Formula  Symmetry  Theory  Formation enthalpy [eV per atom]
intermetallic Ti3Co2Ga3  P-62m  MACE-MPA-0 (machine-learned potential)  -0.50